Computed values

Task: estimate the PBEsol result for H₆IrRbSr in F-43m.
Answer: polycrystalline shear modulus in the Voigt-Reuss-Hill approximation 15.50 GPa, Young's modulus E in the Hill approximation 40.55 GPa, elastic tensor component C11 60.73 GPa, elastic tensor component C12 22.54 GPa and elastic tensor component C44 13.47 GPa